First-principles data

Ti2GeSi3 (No. 5), As-for-Si substitution (next to 5 Si and 5 Ti), 16.7% As | DFT (PBE) | a-axis length: 4.897 Å | unit-cell edge length b: 8.420 Å | unit-cell parameter c: 4.985 Å | average distance from the dopant site to its 10 nearest neighbors: 2.752 Å | relative change in volume per atom: 1.507 %
Hf2Se3Te (No. 156) | PBE+D3(BJ) | a-axis length: 3.743 Å | unit-cell parameter c: 12.49 Å
InTe, Hg substituting for In in a sheet, 1 in 18 | DFT (PBEsol) | a-axis length: 4.312 Å | thickness t measured between outermost atomic centres: 5.571 Å | average distance from the dopant site to its 4 nearest neighbors: 2.798 Å | areal strain based on area per atom: 1.077 %
CuSbS2 (copper antimony disulphide) (No. 62), Se-for-S substitution (3-fold site), 1 in 16 | DFT (PBEsol) | a-axis length: 6.028 Å | unit-cell edge length b: 3.783 Å | unit-cell parameter c: 14.16 Å | average distance from the dopant site to its 3 nearest neighbors: 2.489 Å | relative change in volume per atom: 0.872 %
hexagonal indium mononitride, S-for-N substitution, 6.25% S | DFT (PBEsol) | a-axis length: 3.574 Å | unit-cell parameter c: 5.798 Å | average distance from the dopant site to its 4 nearest neighbors: 2.510 Å | relative change in volume per atom: 3.583 %
InGaSSe (R3m) | r2SCAN+D3(BJ) | a-axis length: 3.805 Å | unit-cell parameter c: 24.30 Å | mass per unit volume: 4.832 g cm⁻³ | mean nearest-neighbour (NN) spacing: 2.490 Å | average interlayer distance d: 8.101 Å
K (Im-3m) | DFT (PBEsol) | a-axis length: 5.151 Å | mass per unit volume: 0.950 g cm⁻³ | mean nearest-neighbour (NN) spacing: 4.461 Å | shortest interatomic distance: 4.461 Å [measured: a = 5.34 Å (bcc, 298 K), density 0.87 g/cm³ (cubic)]
WMoS2Se2 (No. 6), Re-for-Mo substitution (site 2 of 2), 25% Re | r2SCAN+D3(BJ) | a-axis length: 5.602 Å | unit-cell edge length b: 3.236 Å | unit-cell parameter c: 12.69 Å | average distance from the dopant site to its 6 nearest neighbors: 2.443 Å | relative change in volume per atom: -0.210 %
SnGeSTe (No. 160), Al-for-Sn substitution, 1 in 7 | DFT (PBE) | a-axis length: 4.153 Å | unit-cell parameter c: 21.29 Å | average distance from the dopant site to its 3 nearest neighbors: 2.375 Å | relative change in volume per atom: -1.702 %
Sb4Se3Te3 (C2/m) | DFT (PBE) | a-axis length: 21.15 Å | unit-cell edge length b: 4.200 Å | unit-cell parameter c: 7.234 Å | mass per unit volume: 5.747 g cm⁻³ | mean nearest-neighbour (NN) spacing: 2.899 Å | lattice angle β of the conventional cell: 95.43 degrees
Ga4AlN5 (No. 160), Cd-for-Ga substitution (site 2 of 4), 1 in 16 | DFT (PBEsol) | a-axis length: 3.174 Å | unit-cell parameter c: 39.09 Å | average distance from the dopant site to its 4 nearest neighbors: 2.153 Å | relative change in volume per atom: 1.658 %
Hg2Zn2S3Se (P3m1) | DFT (r2SCAN) | a-axis length: 4.013 Å | unit-cell parameter c: 13.47 Å